{"formula": "gaseous Ti(SH)3⁺", "case": "singlet, cation of: tris(sulfanyl)titanium", "xc": "ωB97X-D3(BJ)", "Ti–S interatomic distance (central atom to ligand) [angstrom]": 2.192, "minimum S-Ti-S angle [deg]": 112, "maximum S-Ti-S angle [deg]": 113}